1. tetragonal Ti2Pt9Zn (P4/mmm), neutral Pt monovacancy (V(Pt)) (site 2 of 4), 24 atoms per supercell: mBEEF DOS within ~0.4 eV of EF 0.485 states/eV per atom
2. rhombohedral Mg4ZrNb3N8 (R-3m), neutral N monovacancy (V(N)) (next to 3 Mg, 2 Nb and 1 Zr), 32 atoms per supercell: HSE06 DOS within ~0.4 eV of EF 0.216 states/eV per atom
3. Ca3MgN (Pm-3m), P substituting for N, 1 in 7: HSE06 DOS within ~0.4 eV of EF 0.500 states/eV per atom
4. hexagonal TaNb6C2N5 (P-6m2), substitutional O impurity at the N site (O(N)) (site 1 of 3), x_O = 20%: optB86b-vdW DOS within ~0.4 eV of EF 0.265 states/eV per atom
5. trigonal TiPt4Se5Te5 (P3m1): r2SCAN+D3(BJ) DOS within ~0.4 eV of EF 0.372 states/eV per atom, spin polarization ratio near the Fermi energy 11.28 %, maximum site-projected spin moment 0.183 Bohr magnetons
6. tetragonal MgNiSi (P4/nmm), neutral antisite Ni on the Mg sublattice (Ni(Mg)), 48 atoms per supercell: HSE06 DOS within ~0.4 eV of EF 0.392 states/eV per atom
7. monoclinic Y2Rh2In (C2/m), substitutional La impurity at the Y site (La(Y)), on 1 of 12 sublattice sites: HSE06 DOS within ~0.4 eV of EF 0.487 states/eV per atom
8. monoclinic Ge2SiC (Pm), neutral Ge monovacancy (V(Ge)) (site 2 of 6), 24 atoms per supercell: GFN1-xTB (tight binding) DOS within ~0.4 eV of EF 0.228 states/eV per atom
9. hexagonal YbFe2 (P63/mmc): HSE06 DOS within ~0.4 eV of EF 0.743 states/eV per atom, spin polarization ratio near the Fermi energy -68.77 %, maximum site-projected spin moment 2.821 Bohr magnetons
10. tetragonal TiPd5Sb (P4/mmm), neutral Pd monovacancy (V(Pd)) (10-fold site), 28 atoms per supercell: r2SCAN+D3(BJ) DOS within ~0.4 eV of EF 0.554 states/eV per atom
11. rhombohedral Sc2Fe3Ir (R-3m), substitutional Ni impurity at the Fe site (Ni(Fe)), on 1 of 12 sublattice sites: EV93 DOS within ~0.4 eV of EF 0.786 states/eV per atom, spin polarization ratio near the Fermi energy -13.23 %, M_tot per cell 20.93 Bohr magnetons, maximum site-projected spin moment 2.198 Bohr magnetons
12. Ba2Au5Ge3 (P-4m2), neutral Ar interstitial, 30-atom cell: vdW-DF2 DOS within ~0.4 eV of EF 0.330 states/eV per atom